First-principles data

freestanding (010)-oriented HfO2 thin film 6 cation layers thick, cut from the ferroelectric orthorhombic Pca2_1 phase, polar axis c, 2×1 cell, bare, doped with 2 Y for Hf and 1 O vacancy per 53 Å² cell, dopants in the second cation layer at the face with the higher vacuum level before doping by r2SCAN+rVV10 (remark: not checked against measurements) -> E_sol vs. Y2O3 (bixbyite, consumed) and HfO2 (monoclinic, released) -0.204 eV per Y, dopant-induced change in the vacuum energy difference across the slab (surface with higher E_vac before doping minus the opposite surface) -0.49 eV
isolated slab with 6 metal-atom layers built from bulk P21/c Hf0.5Zr0.5O2 in the (111) orientation, Hf–Zr alternating planes, no adsorbates, 2 Y_Hf + 1 V_O / 49 Å², dopants in the outermost cation layer by r2SCAN+rVV10 (remark: not checked against measurements) -> E_sol vs. Y2O3 (bixbyite, consumed) and HfO2 (monoclinic, released) -0.328 eV per Y, ΔE_vac(doped) − ΔE_vac(undoped) with ΔE_vac taken as dopant-side face minus far face -0.33 eV